Simulation summary

Task: estimate the rev-vdW-DF2 result for SrIn$_{2}$Ge$_{2}$O$_{8}$ in P-3.
Answer: harmonic mean of the directional hole effective masses 6.462 m0

Q: What does HSEsol give for a slab model of the (100) surface of Rb$_{2}$NbO$_{3}$F (thickness of about 10 Å, with substitution of the outermost Rb by Cs)?
A: The calculated bandgap energy is 1.74 eV.

Q: What does PBEsol+SOC give for Ba$_{3}$FeO$_{4}$ in R-3c?
A: The largest on-site spin moment is 3.229 μ_B and the largest magnitude of the atomic orbital moment μ$_{L}$ is 0.015 μ_B.

Task: estimate the r2SCAN result for SrMn$_{2}$SiGe in Cmcm.
Answer: density of states N(E) averaged over approximately E$_{F}$ ± 0.4 eV 0.413 states/eV per atom, spin polarization P close to the Fermi level -4.62 %, G$_{Hill}$ 50.98 GPa, E$_{VRH}$ 120.7 GPa, largest on-site spin moment 3.965 μ_B and energy of mixing ΔE$_{mix}$ (reference states: SrMn$_{2}$Ge$_{2}$ and SrMn$_{2}$Si$_{2}$, both in space group I4/mmm) 0.588 meV per atom